transition-state theory with Eckart tunneling on CCSD(T)//ωB97X-D3(BJ) gives RhCl3 + CH4 → RhH(CH3)Cl3 (gas phase, oxidative addition) (remark: the same calculation in ωB97M-V missed its lab check on rates; a ground state's spin is unsure; a large T1 diagnostic; a lower saddle may exist; needs a change of spin, so may be far slower; may be far slower at low pressure; a path in another spin may be far faster; its basis overbinds saddles with such heavy atoms, so the barrier is probably too low) a log10(k<sub>∞</sub>/cm³ molecule⁻¹ s⁻¹) at 100 °C on the triplet surface of -26.3, a log10(k<sub>∞</sub>/cm³ molecule⁻¹ s⁻¹) at 200 °C on the triplet surface of -23.3, a log10(k<sub>∞</sub>/cm³ molecule⁻¹ s⁻¹) at 300 °C on the triplet surface of -21.3 and a log10(k<sub>∞</sub>/cm³ molecule⁻¹ s⁻¹) at 400 °C on the triplet surface of -19.8.
transition-state theory with Eckart tunneling on CCSD(T)//ωB97X-D3(BJ) gives the ligand redistribution TiHCl<sub>3</sub>(g) + SiH<sub>4</sub>(g) → TiH<sub>2</sub>Cl<sub>2</sub>(g) + SiH<sub>3</sub>Cl(g) (remark: not checked against measurements; its basis overbinds saddles with such heavy atoms, so the barrier is probably too low) a log10(k<sub>∞</sub>/cm³ molecule⁻¹ s⁻¹) at 100 °C of -27.7, a log10(k<sub>∞</sub>/cm³ molecule⁻¹ s⁻¹) at 200 °C of -24.7, a log10(k<sub>∞</sub>/cm³ molecule⁻¹ s⁻¹) at 300 °C of -22.7 and a log10(k<sub>∞</sub>/cm³ molecule⁻¹ s⁻¹) at 400 °C of -21.3.
transition-state theory with Eckart tunneling on PW6B95-D3(BJ)//ωB97X-D3(BJ) predicts that the ligand redistribution TiBr<sub>4</sub>(g) + In(CH<sub>3</sub>)<sub>3</sub>(g) → Ti(CH<sub>3</sub>)Br<sub>3</sub>(g) + In(CH<sub>3</sub>)<sub>2</sub>Br(g) (remark: not checked against measurements; part of the path wasn't followed, so the barrier may be higher) has a log10(k<sub>∞</sub>/cm³ molecule⁻¹ s⁻¹) at 100 °C of -15.8, a log10(k<sub>∞</sub>/cm³ molecule⁻¹ s⁻¹) at 200 °C of -15.7, a log10(k<sub>∞</sub>/cm³ molecule⁻¹ s⁻¹) at 300 °C of -15.6 and a log10(k<sub>∞</sub>/cm³ molecule⁻¹ s⁻¹) at 400 °C of -15.5.
transition-state theory with Eckart tunneling on PBE0-D3(BJ)//ωB97X-D3(BJ) gives the gas-phase protolysis Rh(acac)(cod) + (CH3)2NNH2 → Rh(CH3N(CH3)NH)(cod) + Hacac (Hacac: acetylacetone (enol), acac: acetylacetonate, cod: 1,5-cyclooctadiene) (remark: the same calculation in ωB97M-V missed its lab check on rates) a log10(k<sub>∞</sub>/cm³ molecule⁻¹ s⁻¹) at 100 °C of -27.2, a log10(k<sub>∞</sub>/cm³ molecule⁻¹ s⁻¹) at 200 °C of -24.9, a log10(k<sub>∞</sub>/cm³ molecule⁻¹ s⁻¹) at 300 °C of -23.3 and a log10(k<sub>∞</sub>/cm³ molecule⁻¹ s⁻¹) at 400 °C of -22.2.